First-principles data

amorphous Ga2O3, Ga atom (bonded to 6 O; 2.71 Å from the defect) at interstitial H (charge +1; as a hydroxyl; nearest metals Ga at 2.3 Å, Ga at 2.4 Å, Ga at 2.7 Å, Ga at 2.7 Å and Ga at 3.0 Å) by DFT-r2SCAN (remark: not checked against measurements; a learned potential made the glass; without the cell's charged background, about 0.2 eV higher per unit of positive charge; with the core hole its sign may differ) -> Ga 1s BE shift (initial state only) vs. mean Ga BE of the defect-free film 0.10 eV, initial-state chemical shift of the Ga 1s XPS binding energy from the same atom's defect-free value 0.45 eV
amorphous Ga-Zn oxide (Ga:Zn = 5:1), Ga atom (bonded to 6 O; 3.70 Å from the defect) at an O vacancy with one H 2.0 Å away (charge -1; as H on metal; the missing O was bonded to 3 Ga; the metals nearest to the vacant site are Ga at 1.2 Å, Ga at 1.5 Å, Ga at 2.9 Å, Ga at 3.3 Å and Ga at 3.5 Å) by DFT-r2SCAN (remark: not checked against measurements; a learned potential made the glass; metals trap two of the electrons; includes a lasting rearrangement of the glass; without the cell's charged background, about 0.2 eV higher per unit of positive charge; with the core hole its sign may differ) -> Ga 1s BE shift (initial state only) vs. mean Ga BE of the defect-free film 0.06 eV, initial-state chemical shift of the Ga 1s XPS binding energy from the same atom's defect-free value -0.21 eV
amorphous In-Ga oxide (In:Ga = 1:5), Ga atom (bonded to 4 O; 3.56 Å from the defect) at interstitial H (charge +1; as a hydroxyl; nearest metals Ga at 2.4 Å, Ga at 2.5 Å, Ga at 2.6 Å, Ga at 2.8 Å and Ga at 3.1 Å) by DFT-r2SCAN (remark: not checked against measurements; a learned potential made the glass; includes a lasting rearrangement of the glass; without the cell's charged background, about 0.2 eV higher per unit of positive charge; with the core hole its sign may differ) -> Ga 1s BE shift (initial state only) vs. mean Ga BE of the defect-free film -0.03 eV, initial-state chemical shift of the Ga 1s XPS binding energy from the same atom's defect-free value 0.12 eV